Calculated properties

Ge2(BO3)I (P321) / r2SCAN+rVV10 / calculated density: 4.38 g cm⁻³ / decomposition energy (negative if stable): 135 meV/atom / cohesive energy: 4.95 eV/atom
Ba2CaWO6 (Fm-3m) / r2SCAN meta-GGA / calculated density: 6.65 g cm⁻³ / cohesive energy: 6.19 eV/atom
CaSO4·2H2O (C2/c) / r2SCAN meta-GGA / calculated density: 2.33 g cm⁻³ / cohesive energy: 4.32 eV/atom [observed: density = 2.32 g/cm³ (selenite (gypsum))]
Pb₂K₂Se₃ (R3) / DFT (PBEsol) / calculated density: 5.57 g cm⁻³
YRh3Si2 (Imma) / r2SCAN+rVV10 / calculated density: 8.06 g cm⁻³ / decomposition energy (negative if stable): -40 meV/atom / cohesive energy: 6.37 eV/atom / D(E_F): 0.16 per eV per atom
Sn₂PbY (P4/mmm) / r2SCAN meta-GGA / calculated density: 8.22 g cm⁻³ / decomposition energy (negative if stable): 99 meV/atom / cohesive energy: 3.74 eV/atom / D(E_F): 0.55 per eV per atom
CaBa₄O₅ (I4) / r2SCAN+rVV10 / calculated density: 5.68 g cm⁻³ / decomposition energy (negative if stable): 55 meV/atom / cohesive energy: 5.40 eV/atom
BiNaO₂ (C2/c) / DFT (PBE) / calculated density: 6.79 g cm⁻³ / decomposition energy (negative if stable): -17 meV/atom / cohesive energy: 3.82 eV/atom
SnPd₂Mg (P6₃/mmc) / r2SCAN meta-GGA / calculated density: 8.12 g cm⁻³ / decomposition energy (negative if stable): 83 meV/atom / cohesive energy: 3.88 eV/atom / D(E_F): 0.41 per eV per atom
ZrNiTe₅ (Cmcm) / r2SCAN+rVV10 / calculated density: 6.87 g cm⁻³ / decomposition energy (negative if stable): 57 meV/atom / cohesive energy: 3.87 eV/atom / D(E_F): 0.39 per eV per atom
ThYLa₆ (P3m1) / r2SCAN meta-GGA / calculated density: 6.66 g cm⁻³ / cohesive energy: 4.19 eV/atom
OsY₃ (Pnma) / r2SCAN meta-GGA / calculated density: 7.06 g cm⁻³ / decomposition energy (negative if stable): -20 meV/atom / cohesive energy: 5.36 eV/atom / D(E_F): 0.69 per eV per atom
BiNaF₄ (P4/mmm) / r2SCAN meta-GGA / calculated density: 6.01 g cm⁻³ / cohesive energy: 3.89 eV/atom
RhAsO (P2₁2₁2₁) / DFT (PBE) / calculated density: 7.50 g cm⁻³ / decomposition energy (negative if stable): 275 meV/atom / cohesive energy: 4.49 eV/atom / D(E_F): 0.11 per eV per atom
Rh₂SrSi₂ (I4/mmm) / r2SCAN meta-GGA / calculated density: 6.46 g cm⁻³ / decomposition energy (negative if stable): -108 meV/atom / cohesive energy: 5.39 eV/atom / D(E_F): 0.26 per eV per atom
PdCl₂ (Immm) / r2SCAN+rVV10 / calculated density: 4.28 g cm⁻³ / decomposition energy (negative if stable): 45 meV/atom / cohesive energy: 3.02 eV/atom [observed: PdCl2 (phase not stated): cohesive energy = 2.83 eV per atom (heats of formation); PdCl2 (rhombic, Pnnm): density = 4 g/cm³]
Ac₂YLaSb₂ (P4̄m2) / r2SCAN meta-GGA / calculated density: 7.31 g cm⁻³ / cohesive energy: 4.33 eV/atom
FeKSe₂ (C2/c) / r2SCAN meta-GGA / calculated density: 3.73 g cm⁻³ / decomposition energy (negative if stable): -56 meV/atom / cohesive energy: 3.57 eV/atom
K2Na6Ni3Ga4 (P-3m1) / r2SCAN+rVV10 / calculated density: 2.47 g cm⁻³ / decomposition energy (negative if stable): 61 meV/atom / cohesive energy: 2.51 eV/atom / D(E_F): 0.47 per eV per atom
HgCs₃Br₅ (I4/mcm) / r2SCAN+rVV10 / calculated density: 4.72 g cm⁻³ / decomposition energy (negative if stable): 1 meV/atom / cohesive energy: 2.74 eV/atom
V₂Tl₄O₇ (P3̄m1) / r2SCAN meta-GGA / calculated density: 7.21 g cm⁻³ / decomposition energy (negative if stable): -18 meV/atom / cohesive energy: 4.76 eV/atom [observed: V2Tl4O7 (phase not stated): density = 8.21 g/cm³ (292 K)]
Zn₂SeCl₂ (C2) / r2SCAN+rVV10 / calculated density: 3.82 g cm⁻³ / decomposition energy (negative if stable): 13 meV/atom / cohesive energy: 2.91 eV/atom
AsOI (P2₁) / r2SCAN+D4 / calculated density: 4.48 g cm⁻³ / decomposition energy (negative if stable): 27 meV/atom
GaMgLi₂ (Fm3̄m) / r2SCAN meta-GGA / calculated density: 2.74 g cm⁻³ / decomposition energy (negative if stable): 51 meV/atom / cohesive energy: 2.13 eV/atom / D(E_F): 0.29 per eV per atom
TlRb₂IBr₂ (P3̄m1) / r2SCAN meta-GGA / calculated density: 4.99 g cm⁻³ / decomposition energy (negative if stable): 42 meV/atom / cohesive energy: 2.78 eV/atom
KAsO₂ (Pbcm) / r2SCAN meta-GGA / calculated density: 3.37 g cm⁻³ / cohesive energy: 4.02 eV/atom
IrSrGe₃ (I4mm) / r2SCAN meta-GGA / calculated density: 8.16 g cm⁻³ / decomposition energy (negative if stable): -44 meV/atom / cohesive energy: 4.69 eV/atom / D(E_F): 0.32 per eV per atom
ZnLi₂Ge₃ (Pna2₁) / r2SCAN meta-GGA / calculated density: 4.87 g cm⁻³ / decomposition energy (negative if stable): 32 meV/atom / cohesive energy: 2.94 eV/atom / D(E_F): 0.05 per eV per atom
Li5Zn2Si2 (P-3m1) / r2SCAN+rVV10 / calculated density: 3.00 g cm⁻³ / decomposition energy (negative if stable): 2 meV/atom / cohesive energy: 2.64 eV/atom / D(E_F): 0.13 per eV per atom
2H-NbLiSe₂ / r2SCAN+rVV10 / calculated density: 5.95 g cm⁻³ / decomposition energy (negative if stable): -33 meV/atom / cohesive energy: 4.70 eV/atom
Hg₃BO₃Cl (R3m) / r2SCAN+rVV10 / calculated density: 7.25 g cm⁻³ / decomposition energy (negative if stable): 111 meV/atom / cohesive energy: 3.37 eV/atom
CsSbCl₆ (C2/c) / r2SCAN+rVV10 / calculated density: 3.36 g cm⁻³ / decomposition energy (negative if stable): -85 meV/atom / cohesive energy: 2.83 eV/atom